Calculated properties

r²SCAN + spin-orbit coupling gives electrons in Cu2GaAlTe4 (I-42m) (remark: The undoped crystal's own electrons and holes change the coefficient by 10 μV/K or more up to 10¹⁸ per cm³ at 600 K and up to 10¹⁹ at 900 K, and the second set's often at heavier doping and lower temperature too. Those values hang on the gap, and on giving electrons and holes the same relaxation time. r2SCAN usually makes a gap too narrow. HSE06 gives these bands a gap of 0.88 eV) a (S²σ/τ)_max at T = 600 K subject to abs(S) ≥ 100 μV/K of 13 ×10¹⁰ W/(m K² s) and a (S²σ/τ)_max at T = 900 K subject to abs(S) ≥ 100 μV/K of 26 ×10¹⁰ W/(m K² s).
HSE06 + spin-orbit coupling predicts that p-type conduction in monoclinic ordered CdSiAs0.5P1.5 (C2) has a max. power factor/τ (T = 300 K) of 23 ×10¹⁰ W/(m K² s), a max. power factor/τ (T = 600 K) of 51 ×10¹⁰ W/(m K² s) and a max. power factor/τ (T = 900 K) of 67 ×10¹⁰ W/(m K² s).
r²SCAN + spin-orbit coupling gives conduction-band electrons in rhombohedral BaZn(SeO4)2 (R-3) a max. power factor/τ (T = 300 K) of 2.9 ×10¹⁰ W/(m K² s), a max. power factor/τ (T = 600 K) of 7.9 ×10¹⁰ W/(m K² s) and a max. power factor/τ (T = 900 K) of 14 ×10¹⁰ W/(m K² s).
r²SCAN + spin-orbit coupling gives p-type conduction in orthorhombic LaTe2 (Pma2) (remark: The undoped crystal's own electrons and holes change the coefficient by 10 μV/K or more up to 10²⁰ per cm³ at 300 K, up to 10²⁰ at 600 K and up to 10²⁰ at 900 K, and the second set's often at heavier doping and lower temperature too. Those values hang on the overlap, and on giving electrons and holes the same relaxation time. r2SCAN can close a real gap. HSE06 gives these bands no gap) a max. power factor/τ (T = 300 K) of 23 ×10¹⁰ W/(m K² s), a max. power factor/τ (T = 600 K) of 42 ×10¹⁰ W/(m K² s) and a max. power factor/τ (T = 900 K) of 53 ×10¹⁰ W/(m K² s).
HSE06 + spin-orbit coupling predicts that conduction-band electrons in monoclinic Sr4Sn4O11 (Pm) has a max. power factor/τ (T = 300 K) of 2.6 ×10¹⁰ W/(m K² s), a max. power factor/τ (T = 600 K) of 7.1 ×10¹⁰ W/(m K² s) and a max. power factor/τ (T = 900 K) of 13 ×10¹⁰ W/(m K² s).
r²SCAN + spin-orbit coupling predicts that conduction-band electrons in monoclinic Ag2CdSnS4 (Pm) (remark: The undoped crystal's own electrons and holes change the coefficient by 10 μV/K or more up to 10¹⁹ per cm³ at 300 K, up to 10¹⁹ at 600 K and up to 10²⁰ at 900 K, and the second set's often at heavier doping and lower temperature too. Those values hang on the gap, and on giving electrons and holes the same relaxation time. r2SCAN can close a real gap. HSE06 gives these bands a gap of 0.41 eV) has a max. power factor/τ (T = 300 K) of 2.6 ×10¹⁰ W/(m K² s), a max. power factor/τ (T = 600 K) of 8.4 ×10¹⁰ W/(m K² s) and a max. power factor/τ (T = 900 K) of 15 ×10¹⁰ W/(m K² s).
HSE06 + spin-orbit coupling predicts that p-type conduction in tetragonal Zr3GeO8 (I-42m) has a max. power factor/τ (T = 300 K) of 21 ×10¹⁰ W/(m K² s), a max. power factor/τ (T = 600 K) of 41 ×10¹⁰ W/(m K² s) and a max. power factor/τ (T = 900 K) of 46 ×10¹⁰ W/(m K² s).
r²SCAN + spin-orbit coupling predicts that p-type conduction in monoclinic Sr2CaAl2As4 (C2/m) (remark: The undoped crystal's own electrons and holes change the coefficient by 10 μV/K or more up to 10¹⁸ per cm³ at 600 K and up to 10¹⁹ at 900 K, and the second set's often at heavier doping and lower temperature too. Those values, of which some even have their sign reversed, hang on the gap, and on giving electrons and holes the same relaxation time. r2SCAN usually makes a gap too narrow. HSE06 gives these bands a gap of 0.78 eV) has a max. power factor/τ (T = 300 K) of 9.5 ×10¹⁰ W/(m K² s), a max. power factor/τ (T = 600 K) of 25 ×10¹⁰ W/(m K² s) and a max. power factor/τ (T = 900 K) of 39 ×10¹⁰ W/(m K² s).
HSE06 + spin-orbit coupling predicts that conduction-band electrons in monoclinic Ba2Mg3F10 (C2/m) has a max. power factor/τ (T = 300 K) of 3.0 ×10¹⁰ W/(m K² s), a max. power factor/τ (T = 600 K) of 8.1 ×10¹⁰ W/(m K² s) and a max. power factor/τ (T = 900 K) of 15 ×10¹⁰ W/(m K² s).
r²SCAN + spin-orbit coupling gives p-type conduction in cubic ordered Ga0.75Al0.25P (P-43m) a max. power factor/τ (T = 300 K) of 17 ×10¹⁰ W/(m K² s), a max. power factor/τ (T = 600 K) of 47 ×10¹⁰ W/(m K² s) and a max. power factor/τ (T = 900 K) of 84 ×10¹⁰ W/(m K² s).
r²SCAN + spin-orbit coupling predicts that p-type conduction in trigonal TeSe2 (P-3m1) (remark: The undoped crystal's own electrons and holes change the coefficient by 10 μV/K or more up to 10¹⁹ per cm³ at 300 K, up to 10²⁰ at 600 K and up to 10²⁰ at 900 K, and the second set's often at heavier doping and lower temperature too. Those values hang on the gap, and on giving electrons and holes the same relaxation time. r2SCAN usually makes a gap too narrow. HSE06 gives these bands a gap of 0.15 eV) has a (S²σ/τ)_max at T = 300 K subject to abs(S) ≥ 100 μV/K of 28 ×10¹⁰ W/(m K² s).
r²SCAN + spin-orbit coupling gives p-type conduction in monoclinic Tm(OH)2Cl (P2_1/m) a max. power factor/τ (T = 300 K) of 7.3 ×10¹⁰ W/(m K² s), a max. power factor/τ (T = 600 K) of 19 ×10¹⁰ W/(m K² s) and a max. power factor/τ (T = 900 K) of 32 ×10¹⁰ W/(m K² s).